compound & space group & system & functional & result \\
\hline
MoLaBO$_{6}$ & P2$_{1}$ & - & hybrid DFT (HSE06) & theoretical least direct gap 5.36 eV \\
NaCaIn4N4 & P2/m & - & r2SCAN+rVV10 & volume 16.2 Å³ per atom \\
WBeN$_{2}$ & P6$_{3}$mc & temperature: 300 & DFT (r2SCAN) & lattice thermal conductivity along c at 300 K by the Boltzmann equation in r2SCAN 35.01 W/(m K); rise in the lattice thermal conductivity in r2SCAN at 300 K with one isotope of each element 2.5 % \\
NaGaSe2 & C2/c & no spin & DFT (r2SCAN) & theoretical least direct gap 2.23 eV \\
ZnLi$_{2}$Te$_{2}$ & Fdd2 & - & r2SCAN+rVV10 & shear modulus 15 GPa; Young's modulus 38 GPa \\
MgLiAsS$_{4}$ & I$\bar{4}$ & - & DFT (r2SCAN) & volume 23.8 Å³ per atom \\
ScMgNaTeSe$_{2}$ & Imm2 & - & DFT (r2SCAN) & density 4.41 g/cm³; energy above competing phases 90 meV/atom; cohesive energy 3.85 eV/atom \\
Ag3In8Ga & P422 & wavelength: 633, thickness: 10 & PBEsol, from the optical spectrum & plasma energy of the free electrons 6.79 eV \\
Zn$_{2}$HgCu$_{2}$Si$_{2}$Te$_{8}$ & P$\bar{4}$ & - & hybrid DFT (HSE06) & volume 29.1 Å³ per atom \\
CrLi$_{2}$O$_{3}$ & C2/c & - & r2SCAN+U & magnetic moment 0.00 μB per atom \\
Ni$_{3}$Hf$_{3}$Sb$_{4}$ & I$\bar{4}$3d & - & DFT (r2SCAN) & volume 18.4 Å³ per atom \\
Al$_{2}$AuCuTe$_{4}$ & I$\bar{4}$2m & - & DFT (r2SCAN) & density 5.99 g/cm³; energy above competing phases 34 meV/atom; cohesive energy 3.32 eV/atom \\